Calculated properties

## Mn3Si in Pmmn
r2SCAN results
elastic tensor component C11: 250 GPa
elastic tensor component C12: 16.4 GPa
elastic tensor component C13: 48.0 GPa
elastic tensor component C22: 301 GPa
elastic tensor component C23: 56.4 GPa
elastic tensor component C33: 225 GPa

## orthorhombic Au₁₄GaSb in Amm2
r2SCAN results
N(EF) with SOC: 0.30 per eV per atom

## monoclinic NaCuPuTeSe₂ in P2₁/m
r2SCAN+rVV10 results
net magnetization: 0.32 T
spin polarisation P(EF): 85 %

## monoclinic Ca₂MgPtO₆ in C2/m
r2SCAN results
electronic density of states at the Fermi level N(EF): 0.33 per eV per atom

## triclinic AgTiF₆ in P1̄
r2SCAN results
first-neighbor distance r(Ti–F): 1.83 angstrom
first-neighbor distance r(Ag–F): 2.11 angstrom

## monoclinic Ba₄Mn₃CmO₁₂ in C2/m
HSE06 results
theoretical bandgap: 1.60 eV

## monoclinic BaLaBi₂Se₆ in P2₁/c
r2SCAN+rVV10 results
formation energy from the elements: -1.35 eV atom⁻¹

## orthorhombic CoUSe₃ in Pnma
r2SCAN results
number of 3d electrons per cobalt atom in filled states: 7.7
occupied Co 3d band center relative to the Fermi level: -1.61 eV
number of 6d electrons per uranium atom in filled states: 2.4
number of 5f electrons per uranium atom in filled states: 2.9
occupied U 5f band center relative to the Fermi level: -0.98 eV
number of 4p electrons per selenium atom in filled states: 4.4

## orthorhombic EuICl in Pnma
r2SCAN+rVV10 results
DOS effective mass md* of the conduction band: 0.32 mₑ
effective conduction band density of states (300 K): 4.5e+18 cm^-3
E(next same-spin CB) − E(lowest CB): 0.62 eV
energy of the opposite-spin conduction band minimum above the CBM: 0.41 eV
splitting between the top valence band and the next same-spin band: 0.00 eV
magnitude of the VBM offset between spin channels: 2.64 eV

## triclinic C₉H₁₁IO₃ in P1̄
r2SCAN+rVV10 results
electron effective mass at 12° from [111̄]: 2.5 mₑ
electron effective mass at 2° from [11̄0]: 4.9 mₑ
electron effective mass at 10° from [111]: 15 mₑ

## tetragonal Ti₅Si₂Te in I4/mcm
r2SCAN results
N(EF) with SOC: 0.68 per eV per atom

## Li2Sb in P-62c
r2SCAN results
bulk resistivity times mean free path along the axis where the product is largest: 331 ×10⁻¹⁶ Ω m²

## Fe2Pd5Zn in Pbam
r2SCAN results
electric field gradient Vzz at Fe: 5.07 ×10²¹ V/m²
EFG asymmetry parameter η at the Fe site: 0.46
electric field gradient Vzz at Zn: 2.39 ×10²¹ V/m²
EFG asymmetry parameter η at the Zn site: 0.43
Zn quadrupolar coupling constant CQ (absolute value): 7.05 MHz
highest zero-field quadrupole resonance frequency of the Zn nuclei: 2.05 MHz

## half-Heusler YPdBi in F-43m
r2SCAN results
shear modulus of elasticity: 42.1 GPa
elastic modulus: 109 GPa
Poisson's coefficient ν: 0.29
D_calc: 8.98 g cm⁻³
bulk modulus under hydrostatic loading: 86.5 GPa
universal anisotropy index A^U: 0.01

## Rb2KTaSe4 in I-42m
r2SCAN+rVV10 results
energy separation between the two highest valence bands: 0.00 eV

## ThBrF3 in Pnma
HSE06 results
theoretical minimum direct band gap: 5.10 eV
theoretical band gap including spin-orbit coupling: 5.08 eV
theoretical direct band gap with SOC: 5.08 eV

## monoclinic K₂NbBr₄F₂ in C2/m
r2SCAN+rVV10 shifted to the HSE06 gap results
static index of refraction (electronic only): 1.79
electronic dielectric constant: 3.19
589 nm refractive index: 1.83
optical birefringence (λ → ∞): 0.152
birefringence value (Δn) at λ = 589 nm: 0.186
photon energy hν at the 1 per micron onset of direct absorption: 3.10 eV

## tetragonal La₂Ir₄CuSi₃ in P4̄m2, 193Ir Mössbauer effect
r2SCAN results
mean IS (vs. metallic Ir): 0.68 mm/s

## orthorhombic Ag₃Br₂F in Cmc2₁
r2SCAN results
mean net atomic charge of Ag from Bader analysis: 0.58 e
mean net atomic charge of Br from Bader analysis: -0.49 e
mean net atomic charge of F from Bader analysis: -0.77 e

## ferric orthophosphate-II
r2SCAN+U results
⟨V_Bader⟩(Fe): 7.7 Å^3
⟨V_Bader⟩(P): 2.8 Å^3
⟨V_Bader⟩(O): 13.6 Å^3

## La2Co2Si2C in C2/m
r2SCAN results
formation energy from the elements: -0.57 eV atom⁻¹

## hexagonal Zr₃Al₃C₅ in P6₃/mmc
r2SCAN results
⟨V_Bader⟩(Zr): 11.7 Å^3
⟨V_Bader⟩(Al): 4.2 Å^3
⟨V_Bader⟩(C): 17.3 Å^3

## tetragonal YTiP in P4/nmm
r2SCAN results
Im ε_inter at ħω = 3 eV: 10
Im ε_inter at ħω = 5 eV: 9.0

## tetragonal V₅MoGe₂ in P4̄m2
r2SCAN results
number of 3d electrons per vanadium atom in filled states: 4.0
occupied V 3d band center relative to the Fermi level: -1.47 eV
number of 4d electrons per molybdenum atom in filled states: 5.5
occupied Mo 4d band center relative to the Fermi level: -2.29 eV
number of 4s electrons per germanium atom in filled states: 1.3
occupied Ge 4s band center relative to the Fermi level: -9.59 eV

## Ca2Rh4GaAs3 in P-4m2
r2SCAN results
reflectance at a wavelength of 450 nm: 45 %
reflectance at a wavelength of 550 nm: 53 %
reflectance at a wavelength of 633 nm: 58 %
reflectance at a wavelength of 650 nm: 58 %

## monoclinic MnGa₂I₈ in C2/m
r2SCAN+U+rVV10 results
conduction-band effective mass: 0.61 mₑ

## orthorhombic lithium manganese(II) phosphate in Cmcm
r2SCAN+U results
number of 3d electrons per manganese atom in filled states: 5.2
barycentre of the filled part of the Mn 3d band referenced to the valence band edge Ev: -2.17 eV
number of 3p electrons per phosphorus atom in filled states: 1.1
barycentre of the filled part of the P 3p band referenced to the valence band edge Ev: -6.31 eV
number of 2p electrons per oxygen atom in filled states: 5.1
barycentre of the filled part of the O 2p band referenced to the valence band edge Ev: -4.06 eV

## tetragonal BaAgAuSb₂ in P4/nmm
r2SCAN+rVV10 results
⟨V_Bader⟩(Ba): 27.3 Å^3
⟨V_Bader⟩(Ag): 22.4 Å^3
⟨V_Bader⟩(Au): 26.4 Å^3
⟨V_Bader⟩(Sb): 28.4 Å^3

## orthorhombic NiRh₅ in Pmmm
r2SCAN results
bulk resistivity times mean free path along the axis where the product is largest: 10.9 ×10⁻¹⁶ Ω m²

## YAgGa in P-6m2
r2SCAN results
unscreened Drude plasma energy: 3.51 eV
lowest bare plasma energy over all polarisations: 3.32 eV
lowest plasmon excitation energy: 7.46 eV
plasmonic FOM (−Re ε/Im ε) at 633 nm: 0.25
solar absorptivity of the opaque material: 44 %
light transmittance τv of a 10 nm layer: 31 %

## monoclinic CuScSnSe₃ in P2₁/m
r2SCAN shifted to the HSE06 gap results
refractive index for 589 nm light polarised at an angle of 7° to the a-axis: 3.65
index of refraction for b-polarized light (589 nm): 4.10
refractive index at 589 nm for light polarized nearly perpendicular to the ab plane: 4.37

## tetragonal RhPt₂ in I4/mmm
r2SCAN results
magnitude of ms(Rh) with SOC: 1.02 Bohr magnetons
magnitude of ms(Pt) with SOC: 0.38 Bohr magnetons
total spin moment M_spin with spin–orbit coupling (SOC): 1.72 μB per formula unit